DFT results

Crystal & Symmetry & Theory & E$_{form}$ of the lowest-energy stoichiometric antisite pair [eV] \\
\hline
Sc$_5$SbTe$_5$ & C2/m, no. 12 & r2SCAN+rVV10 & 0.41 \\